Formula & Space group & Method & Result \\
\hline
YAgCuTe$_{3}$ & P2$_{1}$/m & r2SCAN+rVV10 & average volume per atom 26.2 Å³/atom \\
Gd$_{2}$V$_{2}$O$_{7}$ & C2 & r2SCAN+U & hole effective mass m$_{h}$* at 11° to the [10$\bar{1}$] axis 2.7 m_0; hole effective mass along b 6.0 m_0; hole effective mass at 21° from the c* axis 6.5 m_0 \\
SrY$_{3}$In$_{2}$ & Pmc2$_{1}$ & r2SCAN & number of electrons in occupied 4d states per Y atom 2.0; Y 4d-band center vs. E$_{F}$ (occupied states) -1.42 eV; number of electrons in occupied 5s states per In atom 1.3; In 5s-band center vs. E$_{F}$ (occupied states) -5.61 eV; number of electrons in occupied 5p states per In atom 2.8; In 5p-band center vs. E$_{F}$ (occupied states) -1.54 eV \\
BiCrO$_{3}$ & R3c & r2SCAN+U & Cr-projected spin moment magnitude from a calculation with spin-orbit coupling 2.40 Bohr magnetons \\
Ba$_{3}$Ni$_{4}$Ga$_{2}$ & C2/m & r2SCAN & C$_{abs}$/V of a small sphere in water (400–700 nm) 22 μm²/μm³; C$_{abs}$/V of a small sphere in water (700–1350 nm) 6.3 μm²/μm³ \\
K$_{2}$BaHg$_{2}$Se$_{4}$ & C2/m & r2SCAN+rVV10 shifted to the HSE06 gap & long-wavelength index of refraction 2.47; clamped-ion dielectric permittivity ε(∞) 6.08; RI at 589 nm 2.85; optical anisotropy Δn in the long-wavelength limit 0.253; optical anisotropy Δn (589 nm) 0.487; direct absorption onset at α = 1 μm⁻¹ 1.66 eV \\
Ba$_{2}$Sr$_{6}$Cu$_{3}$Co$_{5}$O$_{24}$ & P2 & r2SCAN+U & number of electrons in occupied 5p states per Ba atom 5.9; Ba 5p-band center vs. E$_{F}$ (occupied states) -9.83 eV; number of electrons in occupied 3d states per Cu atom 8.9; Cu 3d-band center vs. E$_{F}$ (occupied states) -3.32 eV; number of electrons in occupied 3d states per Co atom 6.8; Co 3d-band center vs. E$_{F}$ (occupied states) -4.95 eV \\
C5H18CeClO10 & P-1 & r2SCAN+rVV10 & enthalpy of formation -1.08 eV per atom \\
Ni$_{4}$IrPt$_{4}$ & I4/mmm & r2SCAN & ρ × λ (worst axis) 8.99 ×10⁻¹⁶ Ω m²; spin polarisation of the current 38 % \\
LaRhCu$_{2}$ & Pmmn & r2SCAN & imaginary part of the interband dielectric function at 0.5 eV 79; imaginary part of the interband dielectric function at 0.75 eV 46; imaginary part of the interband dielectric function at 1 eV 23; imaginary part of the interband dielectric function at 1.25 eV 22; imaginary part of the interband dielectric function at 1.5 eV 20; imaginary part of the interband dielectric function at 2 eV 18 \\
Re2O4Cl5 & P-1 & r2SCAN+rVV10 & energy separation to the next valence band of the same spin 0.00 eV \\
Ca2Ir3AgGe4 & P-4m2 & r2SCAN & average volume per atom 18.6 Å³/atom \\